{"formula": "Rb2ZnGeSe4", "sg": "I-42m", "xc": "r2SCAN+rVV10", "root-mean-square displacement of selenium along the c axis at 298 K [Å]": 0.110, "u_rms of Se perpendicular to c at 298 K [Å]": 0.118}
{"formula": "Pt₂NiMgO₆", "sg": "Cmmm", "case": "at 300 K", "xc": "r2SCAN+U", "lattice thermal conductivity [W/mK]": 31, "lattice thermal conductivity without isotope scattering [W/mK]": 32, "lattice thermal conductivity of a polycrystal with 100 nm grains [W/mK]": 14, "phonon thermal diffusivity Dph [mm²/s]": 11, "isochoric heat capacity per unit volume [MJ/(m³ K)]": 2.78, "Cv-weighted anharmonic phonon linewidth as % of frequency": 1.3}
{"formula": "Ti2Ta2In", "sg": "I4/mmm", "xc": "PBEsol+SOC", "resistivity at 300 K with current parallel to a [micro-ohm cm]": 21, "c-axis resistivity at 300 K [micro-ohm cm]": 170}
{"formula": "InCuGeSe₄", "sg": "I4̄", "case": "at 600 K", "xc": "r2SCAN+rVV10", "phonon frequency below which 50% of the heat is carried [cm⁻¹]": 32, "phonon frequency below which 90% of the heat is carried [cm⁻¹]": 55}